DFT results

With DD-PBE0, we obtain for interstitial O in a-InGaZnO4 cooled at a rate of 3 K ps⁻¹ (at a site where it rests at charge 0 as a peroxide ion, with O bonded to Ga at 1.98 Å, In at 2.13 Å, and O bonded to Zn at 2.01 Å, In at 2.23 Å, Fermi level at the conduction band minimum, against ½O2) (remark: a learned potential made the glass; not checked against measurements, and a related check on crystals missed; a single hole may be bound too weakly; one site in one model) a formation energy in charge state -1 of 0.05 eV.